crystal; symmetry; system; functional; remark; result
orthorhombic Fe1 Ir1 Mg1; Imma; spins parallel; DFT-PBEsol; -; "density of states within about 0.4 eV of the Fermi level 0.821 states/eV per atom; spin polarisation near the Fermi level -16.99 %; largest spin moment on one atom 2.025 μB"
orthorhombic In1 Pd2 Pt3; Fddd; -2% biaxial strain in the (001) plane; DFT-r2SCAN; -; "density of states within about 0.4 eV of the Fermi level 0.803 states/eV per atom; mean in-plane stress, positive in tension -5.158 GPa"
triclinic Cd1 N1 Zn1 Zr4; P-1; -; DFT-r2SCAN; -; density of states within about 0.4 eV of the Fermi level 0.700 states/eV per atom
cubic Ba1 Cr4 In1 O7; F-43m; -; DFT-PBEsol; -; "density of states within about 0.4 eV of the Fermi level 0.539 states/eV per atom; spin polarisation near the Fermi level 76.71 %; largest spin moment on one atom 2.330 μB"
hexagonal Al3 Pt1 Ti2; P63/mmc; +3% biaxial strain in the (0001) plane; WC; -; "density of states within about 0.4 eV of the Fermi level 0.925 states/eV per atom; spin polarisation near the Fermi level -7.89 %; largest spin moment on one atom 0.463 μB"
cubic Ag1 Bi1 Sn1; P-43m; -; DFT (LDA); -; density of states within about 0.4 eV of the Fermi level 0.532 states/eV per atom
Fe2Ni9As; P4/mmm; at 2.5 GPa; DFT-r2SCAN; -; "density of states within about 0.4 eV of the Fermi level 0.663 states/eV per atom; spin polarisation near the Fermi level -51.44 %; largest spin moment on one atom 3.187 μB"
MoVTe4; P-3m1; -; rev-vdW-DF2; -; "density of states within about 0.4 eV of the Fermi level 0.365 states/eV per atom; spin polarisation near the Fermi level -14.15 %; largest spin moment on one atom 0.841 μB"
monoclinic ordered Ba0.5Sr1.5LaO3; C2; -; PBEsol+SOC; -; density of states within about 0.4 eV of the Fermi level 0.258 states/eV per atom
monoclinic Fe7 O12 Si2; C2/c; -; DFT-r2SCAN; -; "density of states within about 0.4 eV of the Fermi level 0.290 states/eV per atom; largest spin moment on one atom 3.816 μB"
rhombohedral Se8 Ta3 W1; R-3m; -; rev-vdW-DF2; -; density of states within about 0.4 eV of the Fermi level 0.507 states/eV per atom
triclinic Ca1 Cu1 Ge3 Pd2 Sr1; P1; +1% uniaxial strain along [001]; BLYP; -; density of states within about 0.4 eV of the Fermi level 0.551 states/eV per atom
orthorhombic ordered Y2PTe0.25Se0.75; Imm2; at 1 GPa; AM05; -; density of states within about 0.4 eV of the Fermi level 0.361 states/eV per atom
triclinic ordered Zr0.5Ti1.5B; P1; P1 order with 46% unlike pairs; DFT-r2SCAN; -; "density of states within about 0.4 eV of the Fermi level 0.729 states/eV per atom; energy relative to the Cm order 0.680 meV/atom"
orthorhombic As6 Ba3 Ir3 Ni1 Ru2; F222; -; HISS; -; density of states within about 0.4 eV of the Fermi level 0.422 states/eV per atom
MnRh2Pb4; P4/mmm; -; DFT-r2SCAN; not the ground state; "density of states within about 0.4 eV of the Fermi level 0.599 states/eV per atom; largest spin moment on one atom 4.283 μB"
cubic Eu1 Ru4 Sb12; Im-3; -; r²SCAN+rVV10; -; "density of states within about 0.4 eV of the Fermi level 0.755 states/eV per atom; spin polarisation near the Fermi level 32.27 %; largest spin moment on one atom 6.499 μB"
Nb11Ta; Cmmm; at 6 GPa; DFT-PBEsol; -; density of states within about 0.4 eV of the Fermi level 1.347 states/eV per atom
monoclinic Cr1 N2 W1; Cm; -; DFT (LDA); -; "density of states within about 0.4 eV of the Fermi level 0.557 states/eV per atom; largest spin moment on one atom 1.900 μB"
tetragonal Ga4 Hg1 In1 Se8; P-42m; +0.5% biaxial strain in the (001) plane; DFT-r2SCAN; -; "density of states within about 0.4 eV of the Fermi level 0.266 states/eV per atom; energy relative to the unstrained cell 0.150 meV/atom; mean in-plane stress, positive in tension 0.243 GPa"
trigonal Nb1 Os6 W1; P-3m1; -; DFT-r2SCAN; -; density of states within about 0.4 eV of the Fermi level 0.881 states/eV per atom
orthorhombic Ag3 Se4 V1; Imm2; -; DFT-PBEsol; -; "density of states within about 0.4 eV of the Fermi level 0.330 states/eV per atom; spin polarisation near the Fermi level -6.35 %; largest spin moment on one atom 0.551 μB; energy relative to the P-43m order 91.89 meV/atom"
cubic Cu1 Rh2 S4; Fd-3m; on the lattice of CuRh2Se4; DFT-r2SCAN; -; density of states within about 0.4 eV of the Fermi level 0.645 states/eV per atom
tetragonal Al8 Fe6 Ir1 Pt1; I4/mmm; -; BEEF-vdW; -; "density of states within about 0.4 eV of the Fermi level 0.822 states/eV per atom; spin polarisation near the Fermi level -46.79 %; largest spin moment on one atom 0.723 μB"